Simulation summary

orthorhombic WVO$_4$ (No. 65), -3% uniaxial strain along [100]
functional: PBEsol
longest distance from V to its first shell of neighbours: 1.951 Å
mean transverse strain: 0.904 %

VTaO4 (Cmmm), +1.2% uniaxial strain along [001]
functional: PBE
longest distance from V to its first shell of neighbours: 2.050 Å
mean transverse strain: -0.403 %

orthorhombic W$_2$TiVO$_8$ (No. 71), +1.2% biaxial strain in the (001) plane
functional: PBE
remark: not the ground state
longest distance from V to its first shell of neighbours: 2.051 Å
strain normal to the (001) plane: -0.416 %

Hf2VS6 (C2/m), +2.4% biaxial strain in the (010) plane
functional: PBE+D3(BJ)
longest distance from V to its first shell of neighbours: 2.419 Å
strain normal to the (010) plane: -0.546 %

YVCoAu (Amm2), at 5 GPa
functional: PBE
longest distance from V to its first shell of neighbours: 2.270 Å
change in volume: -5.687 %

monoclinic NbVMoO$_8$ (No. 8), -1% uniaxial strain along [001]
functional: r2SCAN
longest distance from V to its first shell of neighbours: 1.711 Å
mean transverse strain: 0.187 %

monoclinic MnVNP (No. 9), -0.8% biaxial strain in the (001) plane
functional: PBEsol
longest distance from V to its first shell of neighbours: 2.103 Å
strain normal to the (001) plane: 0.752 %

monoclinic TaVF (No. 8), +1% biaxial strain in the (001) plane
functional: LDA
longest distance from V to its first shell of neighbours: 2.181 Å
strain normal to the (001) plane: -0.714 %